DFT results

Within MACE-MPA-0 (machine-learned potential), B2 NiZn is found to have a modulus of rigidity (Hill average) of 38.20 GPa, a VRH Young's modulus of 105.0 GPa, a C11 of 146.0 GPa, a C12 of 135.7 GPa, a C44 of 103.9 GPa and a Poisson's ratio from the Hill-averaged bulk and shear moduli of 0.374.